Mg4RuPtGe2 in P-6m2, #187 was studied in r2SCAN, where its shear elastic modulus equals 57.6 GPa, its Young's modulus equals 145 GPa, its Poisson's ratio ν equals 0.26, its crystal density equals 6.36 g/cc, its bulk modulus equals 93.2 GPa and its universal elastic anisotropy index equals 0.30.
KBaFeO3 in Cmce, #64 was studied in r2SCAN+U, where its shear elastic modulus equals 23.4 GPa, its Young's modulus equals 61.9 GPa, its Poisson's ratio ν equals 0.32, its crystal density equals 4.33 g/cc, its bulk modulus equals 58.2 GPa and its universal elastic anisotropy index equals 0.47.
ScWF6 in R-3, #148 was studied in r2SCAN+U, where its shear elastic modulus equals 16.9 GPa, its Young's modulus equals 34.4 GPa, its Poisson's ratio ν equals 0.02, its crystal density equals 4.74 g/cc, its bulk modulus equals 7.9 GPa and its universal elastic anisotropy index equals 11.
Zr6CuO in P-1, #2 was studied in r2SCAN, where its shear elastic modulus equals 54.1 GPa, its Young's modulus equals 140 GPa, its Poisson's ratio ν equals 0.30, its crystal density equals 6.77 g/cc, its bulk modulus equals 114 GPa and its universal elastic anisotropy index equals 0.40.
Experimentally, PbTe (Fm-3m) has a shear modulus of 22.6 GPa, a Young's modulus of 56.9 GPa, a Poisson's ratio of 0.26, a density of 8.2 g/cm³ (rock salt, 300 K) and a bulk modulus of 41.3 GPa (cubic, from single-crystal elastic constants). rock-salt lead(II) telluride in Fm-3m, #225 was studied in r2SCAN+rVV10, where its shear elastic modulus equals 27.5 GPa, its Young's modulus equals 68.5 GPa, its Poisson's ratio ν equals 0.24, its crystal density equals 8.13 g/cc, its bulk modulus equals 44.7 GPa and its universal elastic anisotropy index equals 2.6.
ordered Zr0.5Ti0.5Rh in Cmcm, #63 was studied in r2SCAN, where its shear elastic modulus equals 58.2 GPa, its Young's modulus equals 158 GPa, its Poisson's ratio ν equals 0.36, its crystal density equals 8.69 g/cc, its bulk modulus equals 182 GPa and its universal elastic anisotropy index equals 0.80.
Within r2SCAN, LaZn2AlGe in P4/nmm, #129 is found to have a shear elastic modulus of 52.2 GPa, a Young's modulus of 129 GPa, a Poisson's ratio ν of 0.24, a crystal density of 6.26 g/cc, a bulk modulus of 81.9 GPa and a universal elastic anisotropy index of 0.14.
La3Mn4Sn4 in Immm, #71 was studied in r2SCAN, where its shear elastic modulus equals 44.7 GPa, its Young's modulus equals 109 GPa, its Poisson's ratio ν equals 0.22, its crystal density equals 6.76 g/cc, its bulk modulus equals 65.3 GPa and its universal elastic anisotropy index equals 0.30.
Within r2SCAN, TbNi4Cd in F-43m, #216 is found to have a shear elastic modulus of 67.4 GPa, a Young's modulus of 175 GPa, a Poisson's ratio ν of 0.30, a crystal density of 9.94 g/cc, a bulk modulus of 146 GPa and a universal elastic anisotropy index of 0.11.
Within r2SCAN, Ca6N3HBr2 in P-3m1, #164 is found to have a shear elastic modulus of 40.3 GPa, a Young's modulus of 98.4 GPa, a Poisson's ratio ν of 0.22, a crystal density of 3.25 g/cc, a bulk modulus of 57.5 GPa and a universal elastic anisotropy index of 0.23.
Within r2SCAN, Zr2NiSiP in P6_3/mmc, #194 is found to have a shear elastic modulus of 77.7 GPa, a Young's modulus of 200 GPa, a Poisson's ratio ν of 0.28, a crystal density of 6.01 g/cc, a bulk modulus of 151 GPa and a universal elastic anisotropy index of 0.65.
La4Zn2N in C2/m, #12 was studied in r2SCAN, where its shear elastic modulus equals 17.8 GPa, its Young's modulus equals 47.4 GPa, its Poisson's ratio ν equals 0.33, its crystal density equals 6.36 g/cc, its bulk modulus equals 45.9 GPa and its universal elastic anisotropy index equals 0.73.